Ge(100)-(2×1), with one H on each dimer atom, etch step (*Ge)2(*GeH)GeH + HCl(g) → (*Ge)2GeHCl + *GeH2 (HCl breaking the Ge-Ge dimer bond), 1.28 nm² cell | HSE06-D3(BJ)//r2SCAN+rVV10 with a ωB97M-V cluster correction (remark: not checked against measurements) | adsorption energy before reaction (negative if bound): -0.21 eV
SiO2(101) (α-cristobalite, 4.9 single silanols/nm²), reaction O-AlCl(OH)* + H2O → O-Al(OH)2* + HCl (co-reactant's ligand exchange; following O-H* + AlCl3 → O-AlCl2* + HCl and then O-AlCl2* + H2O → O-AlCl(OH)* + HCl; the grafted Al is bonded to one O and one OH of the surface), 1.63 nm² surface cell | RPBE//r2SCAN+rVV10 (remark: not checked against measurements) | adsorption energy before reaction (negative if bound): -0.49 eV | reaction energy (from the separated reactants to the separated products): 0.36 eV | reaction energy (from the separated reactants to the adsorbed products, before desorption): 0.09 eV | desorption energy of the gaseous product: 0.27 eV
Si(111) surface with each topmost Si atom bonded to one Cl atom, etch step (*Si)3SiCl + H2O(g) → (*Si)3Si(OH) + HCl(g) (H2O replacing Cl), 1.15 nm² supercell | HSE06-D3(BJ)//r2SCAN+rVV10 with a ωB97M-V cluster correction (remark: not checked against measurements) | adsorption energy before reaction (negative if bound): -0.11 eV | reaction energy (from the separated reactants to the separated products): 0.15 eV | reaction energy (from the separated reactants to the adsorbed products, before desorption): -0.10 eV | desorption energy of the gaseous product: 0.25 eV